Simulation summary

Hf3Rh2Pd (P4/mmm) by r²SCAN (remark: metallic, and in good metals electrons carry most of the heat) => B/G ratio 7.23, vl 3.99 km/s, transverse elastic wave velocity vt 1.36 km/s, average sound velocity 1.55 km/s, characteristic Debye temperature Θ 177 K, amorphous limit of the lattice thermal conductivity 0.55 W m⁻¹ K⁻¹
6H-perovskite Ba3LuIr2O9 by r²SCAN (remark: metallic, and in good metals electrons carry most of the heat) => B/G ratio 2.57, vl 4.91 km/s, transverse elastic wave velocity vt 2.49 km/s, average sound velocity 2.79 km/s, characteristic Debye temperature Θ 342 K, amorphous limit of the lattice thermal conductivity 0.93 W m⁻¹ K⁻¹
MnPdAu (Cm) by r²SCAN (remark: metallic, and in good metals electrons carry most of the heat) => B/G ratio 2.98, vl 4.04 km/s, transverse elastic wave velocity vt 1.95 km/s, average sound velocity 2.19 km/s, characteristic Debye temperature Θ 260 K, amorphous limit of the lattice thermal conductivity 0.70 W m⁻¹ K⁻¹
Sr3Zn3Ga (C2/m) by r²SCAN (remark: metallic, and in good metals electrons carry most of the heat) => B/G ratio 1.82, vl 3.47 km/s, transverse elastic wave velocity vt 1.95 km/s, average sound velocity 2.17 km/s, characteristic Debye temperature Θ 213 K, amorphous limit of the lattice thermal conductivity 0.45 W m⁻¹ K⁻¹
TaWS4 (Pm) by r2SCAN+rVV10 (remark: metallic, and in good metals electrons carry most of the heat) => B/G ratio 1.50, vl 3.90 km/s, transverse elastic wave velocity vt 2.31 km/s, average sound velocity 2.56 km/s, characteristic Debye temperature Θ 288 K, amorphous limit of the lattice thermal conductivity 0.67 W m⁻¹ K⁻¹
VCr2 (Cmcm) by r²SCAN (remark: metallic, and in good metals electrons carry most of the heat) => B/G ratio 1.39, vl 5.76 km/s, transverse elastic wave velocity vt 3.49 km/s, average sound velocity 3.86 km/s, characteristic Debye temperature Θ 491 K, amorphous limit of the lattice thermal conductivity 1.3 W m⁻¹ K⁻¹
CuCo4S8 (F-43m) by r²SCAN (remark: metallic, and in good metals electrons carry most of the heat) => B/G ratio 3.02, vl 5.25 km/s, transverse elastic wave velocity vt 2.51 km/s, average sound velocity 2.83 km/s, characteristic Debye temperature Θ 335 K, amorphous limit of the lattice thermal conductivity 0.91 W m⁻¹ K⁻¹
Cs2SrP2O6 (R-3m) by r²SCAN => B/G ratio 1.94, vl 4.90 km/s, transverse elastic wave velocity vt 2.71 km/s, average sound velocity 3.02 km/s, characteristic Debye temperature Θ 345 K, amorphous limit of the lattice thermal conductivity 0.85 W m⁻¹ K⁻¹
Sr2ZnBiSb (Cmc21) by r2SCAN+rVV10 => B/G ratio 1.74, vl 3.33 km/s, transverse elastic wave velocity vt 1.90 km/s, average sound velocity 2.11 km/s, characteristic Debye temperature Θ 197 K, amorphous limit of the lattice thermal conductivity 0.39 W m⁻¹ K⁻¹
Li2PdO2 (Immm) by r²SCAN => B/G ratio 2.10, vl 5.83 km/s, transverse elastic wave velocity vt 3.15 km/s, average sound velocity 3.51 km/s, characteristic Debye temperature Θ 480 K, amorphous limit of the lattice thermal conductivity 1.4 W m⁻¹ K⁻¹
La2ScSbO7 (Imma) by r²SCAN => B/G ratio 1.91, vl 6.84 km/s, transverse elastic wave velocity vt 3.80 km/s, average sound velocity 4.23 km/s, characteristic Debye temperature Θ 524 K, amorphous limit of the lattice thermal conductivity 1.4 W m⁻¹ K⁻¹
CaPd2Au3 (P6/mmm) by r²SCAN (remark: metallic, and in good metals electrons carry most of the heat) => B/G ratio 2.68, vl 3.90 km/s, transverse elastic wave velocity vt 1.95 km/s, average sound velocity 2.18 km/s, characteristic Debye temperature Θ 241 K, amorphous limit of the lattice thermal conductivity 0.60 W m⁻¹ K⁻¹
TaNb2Ru3 (Pmma) by r²SCAN (remark: metallic, and in good metals electrons carry most of the heat) => B/G ratio 2.74, vl 5.64 km/s, transverse elastic wave velocity vt 2.79 km/s, average sound velocity 3.14 km/s, characteristic Debye temperature Θ 372 K, amorphous limit of the lattice thermal conductivity 0.99 W m⁻¹ K⁻¹
BaZn2Si2O7 (Cmcm) by r²SCAN => B/G ratio 3.25, vl 5.64 km/s, transverse elastic wave velocity vt 2.63 km/s, average sound velocity 2.96 km/s, characteristic Debye temperature Θ 366 K, amorphous limit of the lattice thermal conductivity 1.0 W m⁻¹ K⁻¹
ScNbFeRu (P4mm) by r²SCAN (remark: metallic, and in good metals electrons carry most of the heat) => B/G ratio 1.94, vl 5.89 km/s, transverse elastic wave velocity vt 3.26 km/s, average sound velocity 3.63 km/s, characteristic Debye temperature Θ 433 K, amorphous limit of the lattice thermal conductivity 1.1 W m⁻¹ K⁻¹
Y2S3 (Pnma) by r²SCAN => B/G ratio 1.87, vl 5.83 km/s, transverse elastic wave velocity vt 3.26 km/s, average sound velocity 3.63 km/s, characteristic Debye temperature Θ 387 K, amorphous limit of the lattice thermal conductivity 0.88 W m⁻¹ K⁻¹
SrPt2Al2 (I4/mmm) by r²SCAN (remark: metallic, and in good metals electrons carry most of the heat) => B/G ratio 2.81, vl 4.00 km/s, transverse elastic wave velocity vt 1.97 km/s, average sound velocity 2.21 km/s, characteristic Debye temperature Θ 243 K, amorphous limit of the lattice thermal conductivity 0.60 W m⁻¹ K⁻¹
Ca2AgGa6 (C2/m) by r²SCAN (remark: metallic, and in good metals electrons carry most of the heat) => B/G ratio 2.19, vl 4.16 km/s, transverse elastic wave velocity vt 2.22 km/s, average sound velocity 2.48 km/s, characteristic Debye temperature Θ 272 K, amorphous limit of the lattice thermal conductivity 0.65 W m⁻¹ K⁻¹
NaCrSe2 (R-3m) by r²SCAN => B/G ratio 1.53, vl 4.61 km/s, transverse elastic wave velocity vt 2.72 km/s, average sound velocity 3.02 km/s, characteristic Debye temperature Θ 327 K, amorphous limit of the lattice thermal conductivity 0.74 W m⁻¹ K⁻¹
GaHf4S8 (R-3m) by r²SCAN (remark: metallic, and in good metals electrons carry most of the heat) => B/G ratio 1.14, vl 3.25 km/s, transverse elastic wave velocity vt 2.07 km/s, average sound velocity 2.27 km/s, characteristic Debye temperature Θ 233 K, amorphous limit of the lattice thermal conductivity 0.49 W m⁻¹ K⁻¹
Sr3SeO6 (P21/c) by r²SCAN => B/G ratio 2.31, vl 5.98 km/s, transverse elastic wave velocity vt 3.13 km/s, average sound velocity 3.50 km/s, characteristic Debye temperature Θ 435 K, amorphous limit of the lattice thermal conductivity 1.2 W m⁻¹ K⁻¹
Zr2TiRh2In3 (Amm2) by r²SCAN (remark: metallic, and in good metals electrons carry most of the heat) => B/G ratio 2.23, vl 4.93 km/s, transverse elastic wave velocity vt 2.61 km/s, average sound velocity 2.92 km/s, characteristic Debye temperature Θ 324 K, amorphous limit of the lattice thermal conductivity 0.79 W m⁻¹ K⁻¹
TiTa2NbC4 (P2/m) by r²SCAN (remark: metallic, and in good metals electrons carry most of the heat) => B/G ratio 1.39, vl 7.64 km/s, transverse elastic wave velocity vt 4.63 km/s, average sound velocity 5.11 km/s, characteristic Debye temperature Θ 686 K, amorphous limit of the lattice thermal conductivity 1.9 W m⁻¹ K⁻¹
perovskite NdRhO3 (Pnma) by r²SCAN => B/G ratio 2.85, vl 6.05 km/s, transverse elastic wave velocity vt 2.96 km/s, average sound velocity 3.33 km/s, characteristic Debye temperature Θ 430 K, amorphous limit of the lattice thermal conductivity 1.3 W m⁻¹ K⁻¹